Simulation summary

Q: What does rMGGAC give for NbPdSi (space group No. 62)?
A: The calculated band gap Eg is 0.0 eV.

Task: estimate the SCAN result for Ba2O6SnTi (space group No. 225).
Answer: calculated band gap Eg 3.4 eV

Task: estimate the TPSS result for InNSc2 (space group No. 166).
Answer: calculated band gap Eg 0.0 eV

Task: estimate the LDA result for ClF3K2Pd (space group No. 38).
Answer: calculated band gap Eg 1.2 eV

Task: estimate the GGA-PBEsol result for Co5Ge (space group No. 164).
Answer: calculated band gap Eg 0.0 eV

Task: estimate the HSE12 result for Cu2CdSiSe2Te2 (space group C2).
Answer: calculated band gap Eg 1.6 eV

Q: What does vdW-DF-cx give for SrAg2S2 (space group I41/amd) (+1.5% uniaxial strain along [100], other dimensions held)?
A: The calculated band gap Eg is 2.1 eV.

Q: What does HSE give for AgNi2Sn (space group No. 40) (pressurized to 2 GPa)?
A: The calculated band gap Eg is 0.0 eV.

Task: estimate the GGA-PBEsol result for F2H2OV2 (space group No. 15) (under +1.2% shear between [010] and [001]).
Answer: calculated band gap Eg 0.7 eV

Task: estimate the HSE result for Co6GaAl5 (space group Cmmm) (+0.5% biaxial strain in the (001) plane).
Answer: calculated band gap Eg 0.0 eV

Task: estimate the HSE result for Cu2KNaRb2Sb2 (space group No. 6).
Answer: calculated band gap Eg 1.6 eV

Task: estimate the N12-SX result for AuHg2GaS4 (space group I-42m).
Answer: calculated band gap Eg 0.5 eV

Task: estimate the HSE result for Hg2MgSe6Zn3 (space group No. 25) (pressurized to 2 GPa).
Answer: calculated band gap Eg 1.4 eV

Task: estimate the OFR2 result for Sc5SiTe4 (space group I4/m).
Answer: calculated band gap Eg 0.0 eV

Q: What does DD-r2SCANH give for C2N4O4S3 (space group C2/c) (-3% biaxial strain in the (001) plane)?
A: The calculated band gap Eg is 3.9 eV.

Task: estimate the evGW0@r2SCAN result for ordered Si0.2Ge0.8 (space group No. 166) (pressurized to 1.5 GPa).
Answer: calculated band gap Eg 0.8 eV
Measurements on Si0.2Ge0.8 (alloy, Fd-3m) at ambient pressure find a band gap of 0.86 eV (single crystal).

Task: estimate the LDA result for As2Mg2O7 (space group No. 2).
Answer: calculated band gap Eg 3.3 eV

Task: estimate the HSE result for AmBr2 (space group P21/c).
Answer: calculated band gap Eg 2.0 eV

Task: estimate the LDA result for Cu2Hf2In2SSe5 (space group No. 6) (-1.5% axial strain in the [100] direction).
Answer: calculated band gap Eg 0.3 eV

Q: What does vdW-DF2 give for Sr2PdLi (space group P4/mmm)?
A: The calculated band gap Eg is 0.0 eV.

Q: What does r²SCAN give for Cu2Ni5 (space group No. 71)?
A: The calculated band gap Eg is 0.0 eV.

Task: estimate the rev-vdW-DF2+SOC result for SbOBr (space group P4/nmm) (on the lattice of AmOBr).
Answer: calculated band gap Eg 1.2 eV

Task: estimate the HSE result for Sc2Te3 (space group No. 70).
Answer: calculated band gap Eg 0.7 eV

Q: What does SG4 give for ScAuAl (space group P-62c) (+0.8% biaxial strain in the (10-10) plane)?
A: The calculated band gap Eg is 0.0 eV.